Calculated properties

HfTiC (hafnium titanium carbide) [No. 194], (10-10)-oriented surface / GGA-PBEsol / workfunction 4.07 eV
Ni3B (trinickel boride) [No. 62], (031)-oriented surface, non-spin-polarized / r2SCAN+rVV10 / workfunction 5.20 eV
Ho3Er3Ta4B20 (holmium erbium tantalum boride) [No. 191], (0001)-oriented surface / r2SCAN+rVV10 / workfunction 3.51 eV
ScTi2GeN2 (10-10) [No. 194] / r²SCAN / workfunction 3.37 eV